| Compound | Symmetry | System | Theory | Result |
|---|---|---|---|---|
| W2TiMoTe8 | Pmm2 | neutral Cu at an interstitial site, 24 atoms per supercell | hybrid DFT (HSE06) | density of states within about 0.4 eV of the Fermi energy 0.182 states/eV per atom |
| La3In3Ga | P-1 | neutral missing La atom (8-fold site), 28 atoms per supercell | hybrid DFT (HSE06) | density of states within about 0.4 eV of the Fermi energy 0.651 states/eV per atom |
| SnGe3 | R-3m | - | DFT (LDA) | density of states within about 0.4 eV of the Fermi energy 0.088 states/eV per atom |
| Co2HfSiGe | Cmcm | - | DFT (LDA) | density of states within about 0.4 eV of the Fermi energy 0.644 states/eV per atom |
| NbCo | P6_3/mmc | - | PBEsol+SOC | density of states within about 0.4 eV of the Fermi energy 1.213 states/eV per atom |
| Zr2Sn | Pnma | - | DFT (r2SCAN) | density of states within about 0.4 eV of the Fermi energy 0.809 states/eV per atom |
| Hf6C5O | C2/m | - | DFT (r2SCAN) | density of states within about 0.4 eV of the Fermi energy 0.184 states/eV per atom |
| Hf2PdH2 | I4/mmm | neutral missing H atom, 25 atoms per supercell | v2-sregTM | density of states within about 0.4 eV of the Fermi energy 0.620 states/eV per atom |
| PtPd2Al | Fmmm | Pb dopant on an Al site, substitution level 1/8 | hybrid DFT (HSE06) | density of states within about 0.4 eV of the Fermi energy 0.385 states/eV per atom |
| TaW4Si10 | I4/mmm | Re dopant on a W site (site 1 of 2), Re doping level: 25% | optB88-vdW | density of states within about 0.4 eV of the Fermi energy 0.233 states/eV per atom |
| 4H-NbSe2 | P-6m2 | Te dopant on a Se site (site 1 of 4), Te doping level: 12.5% | DFT (LDA) | density of states within about 0.4 eV of the Fermi energy 0.773 states/eV per atom |
| BaAu11Zn | P-1 | neutral missing Au atom (next to 11 Au, 1 Ba and 1 Zn), 26 atoms per supercell | SOGGA | density of states within about 0.4 eV of the Fermi energy 0.283 states/eV per atom |
| D019 Ti3In | - | Ge dopant on a Ti site, substitution level 1/18 | DFT (r2SCAN) | density of states within about 0.4 eV of the Fermi energy 1.107 states/eV per atom |
| Ta2VMoC2 | P3m1 | W dopant on a vanadium site, substitution level 1/4 | N12 | density of states within about 0.4 eV of the Fermi energy 0.425 states/eV per atom |
| Zr3CN2 | P-6m2 | Mo dopant on a Zr site (site 2 of 4), Mo doping level: 16.7% | DFT (PBEsol) | density of states within about 0.4 eV of the Fermi energy 0.348 states/eV per atom |
| Ta2WMoN4 | P2/m | Hf dopant on a Ta site (site 2 of 2), substitution level 1/8 | hybrid DFT (HSE06) | density of states within about 0.4 eV of the Fermi energy 0.294 states/eV per atom |
| Ca8As5Se | I-4 | neutral C at an interstitial site, 28 atoms per supercell | MVS | density of states within about 0.4 eV of the Fermi energy 0.160 states/eV per atom |
| AgIn2 | Fm-3m | neutral N at an interstitial site, 24 atoms per supercell | r2SCAN+SOC | density of states within about 0.4 eV of the Fermi energy 0.357 states/eV per atom |
| Y8CSe3S4 | R-3m | neutral C-on-S antisite (site 2 of 2), 32 atoms per supercell | DFT (r2SCAN) | density of states within about 0.4 eV of the Fermi energy 0.308 states/eV per atom |
| Ge3Bi2Te6 | Cm | I dopant on a Te site (site 4 of 6), substitution level 1/18 | hybrid DFT (HSE06) | density of states within about 0.4 eV of the Fermi energy 0.244 states/eV per atom |
| A15 V3Pt | Pm-3n | Co substituting for Pt, 1 in 8 | hybrid DFT (HSE06) | density of states within about 0.4 eV of the Fermi energy 0.795 states/eV per atom |
| Sc5Zr3N8 | R-3m | O dopant on a N site (next to 3 Sc and 3 Zr), substitution level 1/16 | DFT (PBEsol) | density of states within about 0.4 eV of the Fermi energy 0.215 states/eV per atom |
| FeIr3 | P4/mmm | Be dopant on an Ir site (site 1 of 2), substitution level 1/24 | DFT (r2SCAN) | density of states within about 0.4 eV of the Fermi energy 0.877 states/eV per atom; total spin moment per cell 0.000 μ_B; maximum site-projected spin moment 3.216 μ_B |
| B3N2As | P3m1 | neutral B-on-As antisite (site 2 of 2), 48 atoms per supercell | hybrid DFT (HSE06) | density of states within about 0.4 eV of the Fermi energy 0.036 states/eV per atom |